Simulation summary

MACE-MPA-0 (machine-learned potential) gives hexagonal AlLuO6Sc2 (space group P-6m2) an E_f of -3.44 eV/atom.

revPBE predicts that H4NBr (space group P-43m) has an E_f of -0.56 eV/atom. In the lab, H4NBr (solid, Pm-3m) shows a formation enthalpy of -271 kJ/mol (298 K).

r2SCAN gives orthorhombic HfSi4Ti3 (space group Pmmm) an E_f of -0.49 eV/atom.

r2SCAN+D3(BJ) gives monoclinic Br6CsGe2Na (space group Pm) (remark: doubtful: it includes the strain energy of another functional's geometry) an E_f of -1.29 eV/atom.

LDA gives trigonal S2SeSn2Te (space group P3m1) an E_f of -0.31 eV/atom.

SevenNet-0 (machine-learned potential) predicts that CuAu-ordered AlGaN2 has an E_f of -0.99 eV/atom.

PBEsol gives Na2GeS3 (space group Cmc21) an E_f of -0.83 eV/atom.

TPSS predicts that rhombohedral Cr7W6 (space group R-3m) (remark: doubtful: it includes the strain energy of another functional's geometry) has an E_f of 0.09 eV/atom.

PBE predicts that trigonal As2Ga2InN (space group P3m1) (remark: doubtful: it includes the strain energy of another functional's geometry) has an E_f of 0.04 eV/atom.

PBEsol predicts that HfVCN (space group R3m) has an E_f of -1.15 eV/atom.

r2SCAN predicts that trigonal HfN3NbTi (space group P3m1) (remark: doubtful: it includes the strain energy of another functional's geometry) has an E_f of -1.63 eV/atom.

PBE gives trigonal AlGa5N6 (space group P3m1) an E_f of -0.55 eV/atom.

PBEsol gives rutile O2Sn (space group P4_2/mnm) an E_f of -1.78 eV/atom. Experiment gives it a formation enthalpy of -577.6 kJ/mol (298 K).

PBE gives Hg2TeS (space group R-3m) an E_f of 0.05 eV/atom.

PBEsol predicts that tetragonal AlO4V (space group P-42_1m) has an E_f of -2.45 eV/atom.

PET-OMAD-S (machine-learned potential) gives rhombohedral AsBIn4Sb4 (space group R3m) an E_f of 0.15 eV/atom.

PET-MAD-S 1.6 (machine-learned potential) gives AgInTe2 (space group R3m) an E_f of -0.32 eV/atom. Experiment gives AgInTe2 (I-42d) a formation enthalpy of -123 kJ/mol.

PBE+D3(BJ) gives rhombohedral Ge3N8Si3 (space group R-3m) an E_f of -0.61 eV/atom.

LDA gives ScInBN3 (space group P3m1) an E_f of -0.54 eV/atom.

AM05 gives β-N4Sn3 (remark: doubtful: it includes the strain energy of another functional's geometry) an E_f of 0.28 eV/atom.

PBE gives hexagonal Ag9Bi2In (space group P-6m2) an E_f of 0.12 eV/atom.

MACE-MPA-0 (machine-learned potential) gives tetragonal C2NbTa (space group P4/mmm) an E_f of -0.59 eV/atom.

PBEsol predicts that glaserite-type Cr2K3NaO8 has an E_f of -2.05 eV/atom.

MACE-MPA-0 (machine-learned potential) predicts that monoclinic CuIn2Sn2 (space group C2/c) has an E_f of 0.01 eV/atom.